Computed values

Na2SiO3 (Cmc21, no. 36) by r2SCAN => electronic permittivity by r2SCAN 2.33